Relaxed structures from a DFT study of Zr at the Σ13 (431)[-111] symmetric tilt grain boundary in fcc Cu

They can include metastable forms and reference structures, such as a clean host or a free molecule. Learned potentials proposed many of the starting structures, and made any amorphous part.

A periodic cell (Cu203Zr), relaxed in r2SCAN with the first 30 atoms held:
204
Lattice="8.2576 5.2632 0 -2.0644 10.5264 0 0 0 24.3957" pbc="T T T"
Cu -0.011 1.46 0
Cu 4.099 2.841 0
Cu 1.796 4.2 0
Cu 4.048 5.269 0
Cu 2.053 6.723 0
Cu -0.03 8.105 0
Cu 6.164 8.105 0
Cu 3.86 9.463 0
Cu -0.081 10.531 0
Cu 6.112 10.532 0
Cu 4.118 11.986 0
Cu 5.925 14.727 0
Cu 0.014 5.767 1.167
Cu 6.208 5.767 1.167
Cu 2.079 11.029 1.167
Cu 2.089 2.034 1.319
Cu 4.154 7.297 1.319
Cu 6.218 12.56 1.319
Cu -0.046 3.351 1.593
Cu 2.018 8.614 1.593
Cu 4.084 13.877 1.593
Cu -0.046 3.351 22.803
Cu 2.018 8.614 22.803
Cu 4.084 13.877 22.803
Cu 2.089 2.034 23.076
Cu 4.154 7.297 23.076
Cu 6.218 12.56 23.076
Cu 0.014 5.767 23.229
Cu 6.208 5.767 23.229
Cu 2.079 11.029 23.229
Cu 4.105 4.638 2.193
Cu -0.013 9.925 2.198
Cu 6.179 9.91 2.194
Cu 0.051 0.861 2.383
Cu 2.111 6.115 2.377
Cu 4.179 11.381 2.375
Cu 0.013 7.564 2.747
Cu 6.207 7.555 2.756
Cu 2.075 12.815 2.761
Cu 2.019 3.701 3.091
Cu 4.089 8.971 3.076
Cu 6.153 14.239 3.072
Cu 0.003 5.086 3.505
Cu 6.192 5.078 3.499
Cu 2.074 10.355 3.501
Cu 4.141 6.521 3.78
Cu 0.016 11.8 3.801
Cu 6.208 11.796 3.78
Cu -0.002 2.656 4.141
Cu 2.061 7.92 4.12
Cu 4.124 13.176 4.124
Cu -0.019 9.327 4.545
Cu 6.171 9.314 4.546
Cu 4.101 4.044 4.558
Cu -0.004 0.221 4.853
Cu 2.066 5.479 4.856
Cu 4.137 10.753 4.854
Cu 0.006 6.901 5.186
Cu 6.199 6.882 5.194
Cu 2.074 12.161 5.214
Cu 4.111 8.288 5.537
Cu 6.174 13.571 5.538
Cu 2.049 3.035 5.59
Cu -0.012 4.434 5.928
Cu 6.167 4.422 5.917
Cu 2.062 9.712 5.907
Cu 4.125 5.851 6.24
Cu -0.016 11.136 6.249
Cu 6.191 11.14 6.222
Cu 0.012 1.99 6.637
Cu 2.077 7.267 6.599
Cu 4.141 12.525 6.65
Cu -0.016 8.696 6.94
Cu 6.174 8.651 6.94
Cu 4.094 3.408 7.004
Cu 2.033 4.842 7.342
Cu 4.102 10.066 7.324
Cu 6.124 15.349 7.317
Cu 0.038 6.295 7.587
Cu 6.198 6.275 7.606
Cu 2.066 11.532 7.619
Cu 4.125 7.609 8.003
Cu 6.224 12.913 8.003
Cu 2.057 2.366 8.103
Cu 1.994 9.008 8.334
Cu -0.019 3.738 8.367
Cu 4.053 14.316 8.376
Cu 6.22 10.432 8.562
Cu -0.15 10.475 8.642
Cu 4.065 5.245 8.672
Cu 0.01 1.375 9.228
Cu 2.122 6.673 9.233
Cu 4.035 2.809 9.541
Cu 6.152 8.041 9.482
Cu -0.041 8.063 9.474
Zr 4.236 11.859 9.554
Cu 3.976 9.253 9.744
Cu 1.935 4.233 9.776
Cu 6.057 14.639 9.778
Cu -0.085 5.693 9.869
Cu 6.118 5.668 9.914
Cu 1.831 10.838 9.87
Cu 2.069 1.846 10.819
Cu -0.076 3.239 10.925
Cu 6.057 10.031 10.934
Cu 3.973 4.736 11.024
Cu 4.201 7.11 10.972
Cu 1.966 8.461 10.978
Cu -0.175 9.94 11.029
Cu 4.025 13.936 11.091
Cu 6.393 12.442 11.153
Cu -0.05 5.456 12.116
Cu 2.015 10.716 12.108
Cu 1.967 3.955 12.21
Cu 6.069 5.592 12.183
Cu 4.053 9.314 12.182
Cu 6.085 14.603 12.272
Cu 6.198 7.959 12.358
Cu 2.031 13.113 12.36
Cu 0.122 1.249 12.543
Cu 0.058 7.885 12.491
Cu 2.182 6.446 12.568
Cu 4.243 11.794 12.576
Cu 6.129 10.288 13.321
Cu 4.047 4.951 13.375
Cu -0.049 10.248 13.37
Cu -0.05 3.505 13.578
Cu 2.07 8.765 13.592
Cu 4.067 14.064 13.616
Cu 4.18 7.379 13.791
Cu 2.089 2.113 13.857
Cu 6.227 12.68 13.868
Cu 0.011 6.003 14.373
Cu 6.206 5.999 14.43
Cu 2.084 11.258 14.368
Cu 2.009 4.534 14.627
Cu 4.103 9.815 14.618
Cu 6.159 15.084 14.662
Cu 4.103 3.095 14.99
Cu 0.001 8.381 15.003
Cu 6.174 8.389 14.955
Cu 0.031 1.697 15.291
Cu 2.107 6.94 15.268
Cu 4.162 12.215 15.289
Cu 4.12 5.535 15.728
Cu 0.003 10.811 15.733
Cu 6.192 10.81 15.708
Cu -0.019 4.099 16.032
Cu 2.062 9.358 16.032
Cu 6.178 4.09 16.055
Cu 4.132 7.944 16.347
Cu 2.058 2.688 16.377
Cu 6.194 13.213 16.377
Cu 0.02 6.533 16.76
Cu 6.209 6.541 16.778
Cu 2.084 11.792 16.762
Cu 2.06 5.1 17.082
Cu 4.13 10.36 17.077
Cu 6.192 15.632 17.096
Cu 4.118 3.67 17.43
Cu -0.006 8.939 17.432
Cu 6.184 8.939 17.416
Cu 0.009 2.257 17.791
Cu 2.08 7.515 17.775
Cu 4.139 12.775 17.793
Cu 4.138 6.101 18.147
Cu 6.203 11.364 18.139
Cu 0.011 11.37 18.152
Cu 0.004 4.663 18.471
Cu 6.196 4.661 18.478
Cu 2.07 9.923 18.469
Cu 4.124 8.507 18.841
Cu 2.056 3.248 18.854
Cu 6.185 13.772 18.852
Cu 0.017 7.087 19.188
Cu 6.208 7.088 19.195
Cu 2.08 12.349 19.193
Cu 0.02 0.401 19.548
Cu 2.084 5.664 19.54
Cu 4.149 10.923 19.541
Cu 4.122 4.224 19.84
Cu -0.007 9.488 19.839
Cu 6.188 9.486 19.834
Cu 0.001 2.813 20.273
Cu 2.067 8.075 20.266
Cu 4.13 13.337 20.275
Cu 2.088 1.412 20.599
Cu 4.151 6.676 20.596
Cu 6.216 11.937 20.591
Cu 0.029 5.222 20.88
Cu 6.221 5.22 20.883
Cu 2.092 10.482 20.879
Cu 2.033 3.815 21.355
Cu 4.099 9.076 21.35
Cu 6.163 14.34 21.354
Cu 0.01 7.647 21.657
Cu 6.203 7.647 21.66
Cu 2.074 12.91 21.661
Cu 0.052 0.945 22.003
Cu 2.117 6.211 21.999
Cu 4.18 11.471 22
Cu 4.145 4.754 22.176
Cu 0.017 10.015 22.177
Cu 6.211 10.017 22.174

A periodic cell (Cu203Zr), relaxed in r2SCAN with the first 30 atoms held:
204
Lattice="8.2576 5.2632 0 -2.0644 10.5264 0 0 0 24.3957" pbc="T T T"
Cu -0.011 1.46 0
Cu 4.099 2.841 0
Cu 1.796 4.2 0
Cu 4.048 5.269 0
Cu 2.053 6.723 0
Cu -0.03 8.105 0
Cu 6.164 8.105 0
Cu 3.86 9.463 0
Cu -0.081 10.531 0
Cu 6.112 10.532 0
Cu 4.118 11.986 0
Cu 5.925 14.727 0
Cu 0.014 5.767 1.167
Cu 6.208 5.767 1.167
Cu 2.079 11.029 1.167
Cu 2.089 2.034 1.319
Cu 4.154 7.297 1.319
Cu 6.218 12.56 1.319
Cu -0.046 3.351 1.593
Cu 2.018 8.614 1.593
Cu 4.084 13.877 1.593
Cu -0.046 3.351 22.803
Cu 2.018 8.614 22.803
Cu 4.084 13.877 22.803
Cu 2.089 2.034 23.076
Cu 4.154 7.297 23.076
Cu 6.218 12.56 23.076
Cu 0.014 5.767 23.229
Cu 6.208 5.767 23.229
Cu 2.079 11.029 23.229
Cu 4.127 4.684 2.199
Cu -0.006 9.944 2.2
Cu 6.194 9.956 2.21
Cu 0.052 0.887 2.381
Cu 2.116 6.148 2.381
Cu 4.183 11.411 2.378
Cu 0.014 7.585 2.75
Cu 6.208 7.592 2.747
Cu 2.077 12.851 2.739
Cu 2.031 3.744 3.065
Cu 4.096 9.003 3.066
Cu 6.162 14.269 3.067
Cu 0.02 5.134 3.51
Cu 6.215 5.14 3.494
Cu 2.078 10.385 3.493
Cu 4.151 6.57 3.784
Cu 0.017 11.839 3.782
Cu 6.218 11.846 3.801
Cu 0.004 2.709 4.123
Cu 2.069 7.962 4.123
Cu 4.136 13.243 4.104
Cu 4.123 4.114 4.542
Cu -0.008 9.369 4.547
Cu 6.186 9.377 4.56
Cu 0.016 0.279 4.848
Cu 4.145 10.802 4.833
Cu 2.086 5.542 4.857
Cu 0.02 6.959 5.206
Cu 6.208 6.961 5.197
Cu 2.074 12.217 5.167
Cu 2.057 3.103 5.545
Cu 4.13 8.344 5.538
Cu 6.2 13.64 5.565
Cu 0.002 4.51 5.924
Cu 6.203 4.527 5.895
Cu 2.066 9.757 5.9
Cu 0 11.201 6.231
Cu 4.149 5.946 6.256
Cu 6.202 11.214 6.262
Cu 4.15 12.626 6.536
Cu 0.002 2.08 6.599
Cu 2.094 7.347 6.618
Cu 4.121 3.505 6.927
Cu 0.002 8.766 6.974
Cu 6.193 8.756 6.982
Cu 2.064 4.913 7.32
Cu 4.13 10.121 7.254
Cu 6.193 15.449 7.331
Cu 2.071 11.601 7.549
Cu 0.033 6.353 7.61
Cu 6.227 6.351 7.629
Cu 2.028 2.47 7.998
Cu 4.153 7.734 8.062
Cu 6.215 13.019 8.079
Cu 4.122 14.4 8.325
Cu -0.02 3.855 8.364
Cu 2.07 9.143 8.366
Cu 4.128 5.325 8.677
Cu 0.004 10.607 8.664
Cu 6.201 10.594 8.682
Cu 4.162 11.916 8.89
Cu 2.142 6.728 9.133
Cu 0.049 1.461 9.161
Cu 4.067 2.884 9.311
Cu 0.057 8.149 9.422
Cu 6.186 8.139 9.467
Cu 2.028 4.275 9.758
Cu 4.089 9.569 9.77
Cu 6.186 14.834 9.8
Cu 0.072 5.727 9.922
Cu 2.095 11.066 9.913
Cu 6.194 5.73 9.966
Cu 2.159 1.896 10.63
Cu 4.198 7.128 10.674
Cu 6.49 12.395 10.716
Cu -0.026 3.249 10.875
Cu 2.068 8.464 10.893
Cu 4.052 4.697 11.032
Cu 0.006 9.995 11.017
Cu 6.144 10.025 11.03
Zr 4.078 13.447 10.979
Cu 2.117 10.568 12.137
Cu 0.284 1.12 12.21
Cu 2.018 3.831 12.208
Cu 0.024 5.331 12.168
Cu 6.26 5.317 12.214
Cu 6.228 7.739 12.213
Cu 4.135 9.106 12.197
Cu 6.257 14.414 12.248
Cu 2.302 6.353 12.348
Cu 0.087 7.76 12.321
Cu 1.954 12.948 12.512
Cu 4.199 11.498 12.926
Cu 4.113 4.806 13.375
Cu 0.021 10.113 13.38
Cu 6.192 10.055 13.382
Cu -0.044 3.289 13.533
Cu 2.079 8.583 13.551
Cu 4.128 13.883 13.683
Cu 4.202 7.218 13.806
Cu 6.265 12.504 13.81
Cu 2.018 1.96 13.917
Cu 0.023 5.869 14.402
Cu 6.207 5.853 14.445
Cu 2.082 11.124 14.415
Cu 2.022 4.405 14.608
Cu 6.185 14.956 14.641
Cu 4.106 9.629 14.656
Cu 4.106 2.973 15.027
Cu 0.014 8.243 14.964
Cu 6.191 8.218 14.975
Cu 0.011 1.559 15.336
Cu 2.12 6.812 15.266
Cu 4.167 12.082 15.378
Cu 4.123 5.412 15.733
Cu -0.001 10.684 15.744
Cu 6.192 10.683 15.724
Cu -0.013 3.977 16.017
Cu 2.062 9.229 16.031
Cu 6.189 3.984 16.095
Cu 2.058 2.575 16.39
Cu 4.137 7.816 16.373
Cu 6.213 13.104 16.362
Cu 0.024 6.429 16.762
Cu 6.205 6.425 16.801
Cu 2.078 11.679 16.792
Cu 2.061 4.996 17.076
Cu 4.128 10.246 17.103
Cu 6.196 15.524 17.102
Cu 0.001 8.838 17.429
Cu 6.189 8.838 17.426
Cu 4.121 3.571 17.451
Cu 0.011 2.166 17.803
Cu 2.08 7.418 17.779
Cu 4.143 12.684 17.814
Cu 6.207 11.278 18.144
Cu 4.135 6.005 18.161
Cu 0.008 11.277 18.164
Cu 0.006 4.579 18.47
Cu 6.2 4.579 18.507
Cu 2.068 9.831 18.483
Cu 4.124 8.422 18.848
Cu 6.192 13.693 18.849
Cu 2.058 3.169 18.858
Cu 0.019 7.013 19.188
Cu 6.209 7.016 19.206
Cu 2.078 12.272 19.207
Cu 2.083 5.595 19.545
Cu 0.02 0.335 19.557
Cu 4.149 10.854 19.552
Cu -0.008 9.42 19.845
Cu 6.187 9.424 19.838
Cu 4.121 4.156 19.854
Cu 0.002 2.756 20.278
Cu 2.069 8.011 20.271
Cu 4.133 13.277 20.283
Cu 2.086 1.357 20.609
Cu 4.152 6.619 20.606
Cu 6.218 11.885 20.597
Cu 0.021 5.171 20.884
Cu 6.215 5.171 20.899
Cu 2.086 10.427 20.891
Cu 2.032 3.777 21.344
Cu 4.099 9.037 21.342
Cu 6.162 14.301 21.344
Cu 0.013 7.613 21.651
Cu 6.206 7.616 21.657
Cu 2.076 12.875 21.659
Cu 0.052 0.913 22.013
Cu 2.116 6.176 22.009
Cu 4.182 11.436 22.011
Cu 4.134 4.715 22.189
Cu 0.006 9.978 22.187
Cu 6.203 9.982 22.183

A periodic cell (Cu203Zr), relaxed in r2SCAN with the first 30 atoms held:
204
Lattice="8.2576 5.2632 0 -2.0644 10.5264 0 0 0 24.3957" pbc="T T T"
Cu -0.011 1.46 0
Cu 4.099 2.841 0
Cu 1.796 4.2 0
Cu 4.048 5.269 0
Cu 2.053 6.723 0
Cu -0.03 8.105 0
Cu 6.164 8.105 0
Cu 3.86 9.463 0
Cu -0.081 10.531 0
Cu 6.112 10.532 0
Cu 4.118 11.986 0
Cu 5.925 14.727 0
Cu 0.014 5.767 1.167
Cu 6.208 5.767 1.167
Cu 2.079 11.029 1.167
Cu 2.089 2.034 1.319
Cu 4.154 7.297 1.319
Cu 6.218 12.56 1.319
Cu -0.046 3.351 1.593
Cu 2.018 8.614 1.593
Cu 4.084 13.877 1.593
Cu -0.046 3.351 22.803
Cu 2.018 8.614 22.803
Cu 4.084 13.877 22.803
Cu 2.089 2.034 23.076
Cu 4.154 7.297 23.076
Cu 6.218 12.56 23.076
Cu 0.014 5.767 23.229
Cu 6.208 5.767 23.229
Cu 2.079 11.029 23.229
Cu 4.136 4.707 2.206
Cu 0.004 9.959 2.205
Cu 6.195 9.962 2.212
Cu 0.052 0.896 2.382
Cu 2.118 6.167 2.387
Cu 4.184 11.422 2.387
Cu 0.019 7.595 2.748
Cu 6.211 7.599 2.75
Cu 2.085 12.866 2.743
Cu 2.035 3.762 3.05
Cu 4.099 9.018 3.075
Cu 6.166 14.28 3.056
Cu 0.023 5.13 3.502
Cu 6.217 5.147 3.502
Cu 2.091 10.411 3.516
Cu 2.094 1.343 3.755
Cu 4.157 6.603 3.796
Cu 6.221 11.854 3.798
Cu 0.011 2.721 4.13
Cu 2.074 7.993 4.139
Cu 4.142 13.252 4.119
Cu 4.116 4.135 4.54
Cu 0.008 9.39 4.543
Cu 6.193 9.389 4.565
Cu 0.017 0.296 4.839
Cu 2.088 5.567 4.85
Cu 4.155 10.824 4.864
Cu 0.026 6.947 5.186
Cu 6.218 6.977 5.206
Cu 2.101 12.254 5.197
Cu 2.067 3.145 5.532
Cu 6.21 13.657 5.535
Cu 4.132 8.393 5.57
Cu 0.01 4.525 5.933
Cu 6.17 4.529 5.898
Cu 2.071 9.815 5.957
Cu 4.14 5.971 6.249
Cu 0.019 11.259 6.17
Cu 6.222 11.237 6.264
Cu 0.026 2.099 6.625
Cu 2.097 7.382 6.619
Cu 4.202 12.668 6.595
Cu 0.011 8.727 6.93
Cu 4.131 3.541 6.961
Cu 6.197 8.785 6.986
Cu 2.058 4.991 7.313
Cu 4.159 10.208 7.325
Cu 6.128 15.446 7.282
Cu 0.03 6.367 7.644
Cu 6.206 6.362 7.619
Cu 2.188 11.687 7.623
Cu 2.062 2.625 7.997
Cu 4.17 7.745 8.056
Cu 6.232 13.073 8.069
Cu -0.023 3.915 8.386
Cu 2.144 9.119 8.401
Cu 4.089 14.432 8.391
Cu 4.092 5.347 8.68
Zr 0.029 10.646 8.736
Cu 6.2 10.632 8.69
Cu -0.052 1.546 9.137
Cu 4.227 12.042 9.097
Cu 2.104 6.733 9.169
Cu 4.073 2.901 9.441
Cu -0.01 8.091 9.514
Cu 6.159 8.195 9.46
Cu 1.997 4.314 9.82
Cu 4.114 9.609 9.792
Cu 6.06 14.857 9.869
Cu -0.005 5.739 10.002
Cu 6.142 5.811 9.971
Cu 2.233 11.132 10.096
Cu 4.165 7.179 10.62
Cu 6.228 12.411 10.652
Cu 2.115 1.89 10.807
Cu -0.038 3.2 10.93
Cu 2.026 8.533 10.884
Cu 4.039 13.7 10.905
Cu 4.082 4.751 11.036
Cu 6.16 10.009 11.056
Cu -0.074 9.935 11.184
Cu 6.232 5.237 12.181
Cu 0.039 5.266 12.225
Cu 2.308 6.362 12.167
Cu 6.191 7.678 12.23
Cu 4.096 9.084 12.207
Cu 0.218 1.032 12.332
Cu 2.051 3.871 12.251
Cu 0.01 7.671 12.278
Cu 2.057 10.538 12.274
Cu 4.36 11.58 12.254
Cu 2.071 12.969 12.282
Cu 6.153 14.297 12.251
Cu 4.089 4.779 13.381
Cu 6.153 10.018 13.387
Cu -0.041 3.243 13.546
Cu -0.048 10.032 13.486
Cu 2.015 8.494 13.551
Cu 4.084 13.764 13.554
Cu 2.1 1.931 13.817
Cu 4.148 7.186 13.8
Cu 6.221 12.424 13.835
Cu -0.012 5.813 14.441
Cu 6.188 5.831 14.395
Cu 2.05 11.102 14.475
Cu 2.003 4.365 14.638
Cu 4.057 9.63 14.605
Cu 6.119 14.874 14.636
Cu 4.106 2.941 14.979
Cu -0.027 8.174 14.998
Cu 6.165 8.187 14.969
Cu 0.027 1.498 15.276
Cu 2.087 6.767 15.297
Cu 4.153 12.038 15.3
Cu 4.109 5.388 15.726
Cu 6.162 10.633 15.734
Cu -0.026 10.65 15.784
Cu -0.034 3.917 16.027
Cu 6.16 3.935 16.025
Cu 2.033 9.189 16.031
Cu 4.116 7.802 16.348
Cu 2.055 2.537 16.365
Cu 6.179 13.053 16.371
Cu -0.001 6.381 16.788
Cu 6.198 6.389 16.766
Cu 2.07 11.664 16.805
Cu 2.046 4.959 17.087
Cu 4.105 10.223 17.079
Cu 6.17 15.481 17.09
Cu 4.109 3.549 17.431
Cu -0.023 8.799 17.44
Cu 6.17 8.8 17.427
Cu 0.003 2.121 17.78
Cu 2.065 7.39 17.786
Cu 4.13 12.66 17.793
Cu 4.126 5.989 18.145
Cu 6.186 11.243 18.152
Cu -0.004 11.252 18.172
Cu -0.01 4.539 18.476
Cu 6.184 4.549 18.476
Cu 2.053 9.809 18.479
Cu 2.048 3.14 18.849
Cu 4.111 8.403 18.836
Cu 6.176 13.663 18.85
Cu 0.005 6.984 19.2
Cu 6.201 6.988 19.19
Cu 2.071 12.258 19.208
Cu 0.008 0.308 19.548
Cu 2.072 5.573 19.546
Cu 4.135 10.837 19.544
Cu 4.113 4.143 19.842
Cu -0.018 9.399 19.847
Cu 6.174 9.399 19.841
Cu -0.004 2.73 20.27
Cu 2.062 7.996 20.27
Cu 4.125 13.261 20.274
Cu 2.08 1.341 20.611
Cu 4.146 6.604 20.598
Cu 6.208 11.863 20.604
Cu 0.012 5.148 20.889
Cu 6.207 5.153 20.889
Cu 2.077 10.414 20.891
Cu 2.028 3.764 21.337
Cu 4.092 9.024 21.33
Cu 6.156 14.287 21.338
Cu 6.203 7.601 21.647
Cu 0.01 7.6 21.651
Cu 2.075 12.869 21.655
Cu 0.049 0.9 22.012
Cu 2.114 6.167 22.008
Cu 4.178 11.427 22.011
Cu 4.13 4.706 22.187
Cu -0.001 9.963 22.191
Cu 6.192 9.963 22.188

A slab (Cu203Zr), relaxed in r2SCAN with the first 30 atoms held:
204
Lattice="8.2576 5.2632 0 -2.0644 10.5264 0 0 0 36.46" pbc="T T F"
Cu -0.029 3.389 15.951
Cu 2.035 8.652 15.951
Cu 4.101 13.914 15.951
Cu 2.105 2.071 16.213
Cu 4.17 7.334 16.213
Cu 6.234 12.597 16.213
Cu 0.033 5.803 16.358
Cu 6.226 5.803 16.358
Cu 2.098 11.066 16.358
Cu -0.005 1.479 17.526
Cu 4.051 5.285 17.508
Cu 2.059 6.742 17.526
Cu -0.078 10.548 17.508
Cu 6.115 10.548 17.508
Cu 4.125 12.004 17.526
Cu 4.105 2.859 17.551
Cu 1.799 4.215 17.596
Cu -0.025 8.122 17.551
Cu 6.169 8.122 17.551
Cu 3.864 9.479 17.596
Cu 5.928 14.742 17.596
Cu 0.005 5.762 18.693
Cu 6.199 5.762 18.693
Cu 2.071 11.025 18.693
Cu 2.086 2.026 18.859
Cu 4.151 7.29 18.859
Cu 6.215 12.553 18.859
Cu -0.052 3.346 19.14
Cu 2.012 8.609 19.14
Cu 4.077 13.871 19.14
Cu 0.193 10.004 6.35
Cu 6.22 10.057 6.49
Cu 4.242 13.834 6.451
Cu 4.352 4.776 6.612
Cu -0.028 3.345 6.796
Cu 2.13 8.586 6.769
Cu 6.421 6.002 6.947
Cu 1.956 1.862 7.031
Cu 4.156 7.187 7.104
Cu 6.225 12.498 7.078
Cu 0.009 5.787 7.377
Cu 2.093 11.014 7.35
Cu 6.328 14.977 7.431
Cu 2.06 4.348 7.69
Cu 4.139 9.591 7.7
Cu 4.023 2.826 7.96
Cu 0.012 8.209 8.01
Cu 6.175 8.204 8.069
Cu 4.123 11.995 8.282
Cu -0.042 1.497 8.438
Cu 2.007 6.794 8.4
Zr 6.195 4.1 8.844
Cu 0.007 10.641 8.754
Cu 6.187 10.677 8.806
Cu 3.976 5.477 8.867
Cu 2.081 9.236 9.141
Cu -0.001 3.978 9.153
Cu 2.045 2.547 9.482
Cu 4.12 7.861 9.525
Cu 6.253 13.103 9.484
Cu 0.028 6.41 9.84
Cu 2.096 11.68 9.807
Cu 6.19 6.52 9.895
Cu 2.037 4.973 10.227
Cu -1.997 10.291 10.218
Cu 4.144 10.281 10.183
Cu 4.096 3.559 10.522
Cu 0.028 8.844 10.509
Cu 6.194 8.894 10.545
Cu 0.018 2.181 10.922
Cu 2.079 7.416 10.903
Cu 4.153 12.694 10.867
Cu 0.059 11.294 11.239
Cu 6.217 11.306 11.248
Cu 4.15 6.012 11.265
Cu 0.007 4.596 11.602
Cu 6.213 4.602 11.589
Cu 2.094 9.851 11.576
Cu 6.196 13.723 11.948
Cu 2.053 3.172 11.983
Cu 4.136 8.447 11.973
Cu 0.027 7.032 12.292
Cu 6.224 7.041 12.324
Cu 2.111 12.291 12.284
Cu 0.044 0.361 12.671
Cu 2.099 5.609 12.675
Cu 4.168 10.875 12.66
Cu 4.136 4.167 12.949
Cu 0.012 9.441 12.937
Cu 6.201 9.449 12.959
Cu 0.01 2.783 13.415
Cu 2.082 8.038 13.393
Cu 4.152 13.307 13.386
Cu 2.112 1.382 13.711
Cu 4.169 6.645 13.718
Cu 6.232 11.915 13.707
Cu 0.045 5.203 14.014
Cu 6.237 5.195 14.019
Cu 2.113 10.459 14
Cu 2.051 3.798 14.47
Cu 4.114 9.064 14.472
Cu 6.184 14.325 14.456
Cu 0.029 7.643 14.767
Cu 6.217 7.646 14.785
Cu 2.097 12.9 14.765
Cu 0.076 0.943 15.131
Cu 2.139 6.21 15.135
Cu 4.202 11.479 15.125
Cu 4.16 4.743 15.292
Cu 0.037 10.012 15.289
Cu 6.224 10.018 15.295
Cu 4.114 4.695 19.724
Cu -0.015 9.959 19.724
Cu 6.179 9.96 19.726
Cu 0.039 0.893 19.914
Cu 2.104 6.156 19.914
Cu 4.169 11.418 19.914
Cu 0.002 7.592 20.292
Cu 6.194 7.593 20.291
Cu 2.065 12.856 20.291
Cu 2.021 3.752 20.602
Cu 4.084 9.016 20.603
Cu 6.148 14.279 20.6
Cu 0.004 5.146 21.045
Cu 6.195 5.145 21.046
Cu 2.067 10.409 21.045
Cu 2.071 1.327 21.339
Cu 4.135 6.59 21.34
Cu 6.2 11.854 21.34
Cu -0.011 2.723 21.667
Cu 2.053 7.987 21.667
Cu 4.117 13.249 21.668
Cu 4.109 4.129 22.089
Cu -0.021 9.392 22.088
Cu 6.173 9.392 22.089
Cu 0.002 0.3 22.384
Cu 2.067 5.564 22.385
Cu 4.131 10.827 22.386
Cu -0.004 6.976 22.759
Cu 6.189 6.976 22.757
Cu 2.06 12.24 22.758
Cu 2.045 3.132 23.09
Cu 4.11 8.395 23.091
Cu 6.174 13.659 23.09
Cu -0.011 4.542 23.464
Cu 6.181 4.542 23.465
Cu 2.052 9.805 23.464
Cu 4.12 5.969 23.802
Cu -0.01 11.232 23.801
Cu 6.184 11.232 23.801
Cu -0.011 2.121 24.143
Cu 2.053 7.384 24.142
Cu 4.118 12.648 24.143
Cu 4.111 3.534 24.515
Cu -0.018 8.797 24.515
Cu 6.176 8.797 24.515
Cu 2.051 4.955 24.848
Cu 4.114 10.219 24.849
Cu 6.179 15.482 24.848
Cu -0.013 6.37 25.208
Cu 6.18 6.37 25.207
Cu 2.051 11.633 25.208
Cu 2.045 2.521 25.557
Cu 4.109 7.785 25.557
Cu 6.174 13.048 25.557
Cu -0.02 3.938 25.915
Cu 6.173 3.938 25.915
Cu 2.044 9.201 25.915
Cu 4.108 5.361 26.258
Cu -0.021 10.624 26.258
Cu 6.172 10.624 26.257
Cu -0.014 1.517 26.605
Cu 2.05 6.78 26.605
Cu 4.115 12.044 26.606
Cu 4.104 2.932 26.952
Cu -0.025 8.195 26.953
Cu 6.168 8.195 26.952
Cu 2.042 4.342 27.29
Cu 4.106 9.605 27.29
Cu 6.171 14.868 27.29
Cu -0.039 5.765 27.642
Cu 6.154 5.765 27.641
Cu 2.026 11.028 27.641
Cu 2.029 1.889 28.057
Cu 4.093 7.152 28.057
Cu 6.158 12.416 28.057
Cu -0.037 3.301 28.392
Cu 2.028 8.564 28.393
Cu 4.092 13.827 28.393
Cu 4.1 4.745 28.736
Cu -0.029 10.008 28.736
Cu 6.164 10.008 28.736
Cu -0.021 0.909 29.058
Cu 2.043 6.172 29.057
Cu 4.108 11.436 29.058
Cu -0.028 7.588 29.365
Cu 6.165 7.588 29.364
Cu 2.036 12.851 29.365
Cu 2.043 3.755 29.656
Cu 4.107 9.018 29.656
Cu 6.172 14.282 29.656
Cu 0.007 5.16 29.959
Cu 6.2 5.16 29.959
Cu 2.071 10.423 29.959
